Within HSE06, Sr3AlBi3 (Cmce) is found to have a computed minimum vertical gap between the valence and conduction bands of 0.79 eV, a computed electronic band gap E_g with SOC included of 0.19 eV and a computed minimum direct band gap with spin-orbit coupling of 0.19 eV.
Within r²SCAN, La2ReO5 (I4/m) is found to have a density-of-states mass of conduction electrons of 6.3 m_e, a conduction-band effective DOS at 300 K of 3.9e+20 cm⁻³, a gap to the next-higher conduction band of 0.25 eV, a valence-band hole effective mass of 3.9 m_e, a hole DOS mass m_dh of 15 m_e and a valence band effective density of states N_v at 300 K of 1.4e+21 cm⁻³.